First-principles data

| crystal | symmetry | functional | result |
|---|---|---|---|
| SrAg2As2 | P4/nmm | DFT-r2SCAN | colour CIELAB (L*) 64; colour CIELAB (a*) -3; colour CIELAB (b*) -4; colour CIELAB (C*) 5 |
| silicon dichloride | Pnma | r2SCAN+rVV10 | formation energy -1.18 eV per atom |
| bismuth chloride | P-31m | r2SCAN+rVV10 | electrons per atom (filled shells, Bi 6s) 2.0; band centre from the valence band top (filled shells, Bi 6s) -8.81 eV; electrons per atom (filled shells, Bi 6p) 1.8; electrons per atom (filled shells, Cl 3p) 5.4; band centre from the valence band top (filled shells, Cl 3p) -1.74 eV |
| RuSbAs | Pmn21 | r2SCAN + spin-orbit coupling | valence spin splitting 74 meV; conduction spin splitting 47 meV |
| MgZn6Ga2 | Immm | DFT-r2SCAN | states at the Fermi level 0.30 per eV per atom |
| Zr4CSb2P | P-3m1 | DFT-r2SCAN | states at the Fermi level per eV per atom of its element (Zr 4d) 0.74; states at the Fermi level per eV per atom of its element (C 2p) 0.13; states at the Fermi level per eV per atom of its element (Sb 5s) 0.019; states at the Fermi level per eV per atom of its element (Sb 5p) 0.44; states at the Fermi level per eV per atom of its element (P 3p) 0.12 |
| Na6(PO4)2·H2O | C2/c | DFT-r2SCAN | nearest neighbours (H–O) 0.99 Å; nearest neighbours (P–O) 1.54 Å; nearest neighbours (Na–O) 2.25 Å |
| Y4Rh3 | R-3m | DFT-r2SCAN | absorption of a small sphere in water (400 to 700 nm) 22 μm²/μm³; absorption of a small sphere in water (700 to 1350 nm) 5.7 μm²/μm³ |
| tetragonal bismuth oxybromide | P4/nmm | r2SCAN+rVV10 | bulk modulus 44 GPa |
| NpBrClF | R3m | r2SCAN+rVV10 | electrons per atom (filled shells, Cl 3p) 5.4; band centre from the valence band top (filled shells, Cl 3p) -3.93 eV; electrons per atom (filled shells, F 2p) 5.4; band centre from the valence band top (filled shells, F 2p) -6.63 eV |
| C5H5BrCuIN2 | P21/c | r2SCAN+rVV10 | field gradient Vzz (Cu) -4.72 ×10²¹ V/m²; field gradient's asymmetry (Cu) 0.41; quadrupole coupling size (Cu) 25.1 MHz; highest NQR line (Cu) 12.9 MHz; field gradient Vzz (I) -22.4 ×10²¹ V/m²; field gradient's asymmetry (I) 0.75 |
| FeCrSe4 | C2/m | r2SCAN+rVV10 | largest spin moment within a sphere 2.67 μB |
| strontium nitride iodide | R-3m | r2SCAN+rVV10 | bulk over shear modulus 1.62; longitudinal sound speed 4.23 km/s; transverse sound speed 2.46 km/s; mean sound speed 2.73 km/s; Debye temperature 272 K; minimum lattice thermal conductivity 0.57 W/(m K) |
| CsMnCmSe3 | Cmcm | DFT-HSE06 | calculated least direct gap 2.95 eV; calculated band gap with spin-orbit coupling 2.86 eV |
| HfCoIn | Cmcm | DFT-r2SCAN | wavelength (dip in reflectance) 400 nm; reflectance (dip in reflectance) 50 % |
| Cu2VO3(PO4) | Cm | r2SCAN+U | formation energy -1.85 eV per atom |